According to r²SCAN molecular dynamics, the recoil ejection of Pd from the surface of bare Pd(111) surface (outward impulse perpendicular to the surface on the uppermost Pd atom with 9 Pd–Pd bonds to the slab, recoil energy 5.729 eV, 0 K cell of area 0.79 nm², single simulation) has a mag. moment on the Pd (atomic spheres, 16.53 fs) of 0.31 μ_B, a mag. moment on the Pd (atomic spheres, 34.39 fs) of 0.28 μ_B, a mag. moment on the Pd (atomic spheres, 50.47 fs) of 0.26 μ_B, a mag. moment on the Pd (atomic spheres, 72.13 fs) of 0.24 μ_B, a mag. moment on the Pd (atomic spheres, 97.93 fs) of 0.22 μ_B and a mag. moment on the Pd (atomic spheres, 124.03 fs) of 0.20 μ_B.